Computed values

formula, space group, case, theory, bulk modulus [GPa], experiment
ordered Hf₂CoAs₀.₇₅P₀.₂₅, Cm, -, PET-OMat-S (machine-learned potential), 149, -
Pd2Cu7Sn3, Imm2, -, MACE-MPA-0 (machine-learned potential), 119, -
ordered AlP₀.₅As₀.₅, R-3m, on the lattice of Ga2PAs, DFT (PBEsol), 83, -
BaHgZn2, R3m, -, PET-MAD-S 1.6 (machine-learned potential), 40, -
CsAuO (cesium gold oxide), I4/mmm, -, DFT (PBEsol), 26, -
PbIn₂O₄ (lead indium oxide), Fd-3m, -, MACE-MPA-0 (machine-learned potential), 105, -
cubic BaNbO₃, -, -, DFT (LDA), 201, -
intermetallic CdBi₂, P-3m1, -, DFT (r2SCAN), 37, -
intermetallic Rh₄AuMg₃, P4/mmm, -, PET-OMat-S (machine-learned potential), 131, -
CdAlPTe, R3m, -, DFT (PBEsol), 59, -
Zr₅In₂C₃ (zirconium indium carbide), R-3m, -, PET-OMAD-S (machine-learned potential), 122, -
Ti₂SiN, R-3m, -, PET-MAD-S 1.6 (machine-learned potential), 160, -
Ar, Fm-3m, at 4 GPa, rVV10, 27, "Ar (solid, Fm-3m) at ambient pressure: bulk modulus 2.7 GPa (temperature above 0 K)"
ordered Sc₀.₂₅Ga₀.₅Al₀.₂₅N, Pmm2, -, PET-OMat-S (machine-learned potential), 160, -
La2CdZnBi2O2, P-4m2, -, MACE-MPA-0 (machine-learned potential), 45, -
CClN, R3m, -, PET-MAD-S 1.6+D3(BJ) (machine-learned potential), 11, -
L12 YPd₃, Pm-3m, -, PET-OMAD-S (machine-learned potential), 137, -
intermetallic MnRh₂Ni₆, C2/m, -, SevenNet-0 (machine-learned potential), 193, -
Pd₆PbSb (palladium lead antimonide), P4/mmm, -, PET-OMAD-S (machine-learned potential), 149, -
FrKGaAgCl6, F-43m, -, PET-MAD-S 1.6 (machine-learned potential), 33, -
Ba₂CdF₆ (barium cadmium fluoride), I4/mmm, on the lattice of Ba2MgF6, DFT (PBEsol), 98, -
BaCaSb (barium calcium antimonide), P4/nmm, -, DFT (r2SCAN), 30, -
Bi2RuFeO6, C2/m, -, MACE-MPA-0 (machine-learned potential), 106, -
AuIn₃P₂Te₂, P-4m2, -, SevenNet-l3i5 (machine-learned potential), 46, -
Cs2MgI4, P21/m, -, DFT (PBEsol), 7, -
BaPbCl4, P4/mmm, -, DFT (r2SCAN), 37, -
ScMnTiSi₂ (scandium manganese titanium silicide), C2/m, -, PET-OMat-S (machine-learned potential), 121, -
Li2NiBr5, Cm, -, MACE-MPA-0 (machine-learned potential), 11, -
La₄ScSbSe₂, P2/m, -, DFT (r2SCAN), 51, -
Ca₄NiO₆ (calcium nickel oxide), R-3c, -, DFT (r2SCAN), 125, -
V₂GaC (vanadium gallium carbide), P6₃/mmc, -, hybrid DFT (HSE06), 202, -
TiSeS₄, P2/m, -, rev-vdW-DF2, 39, -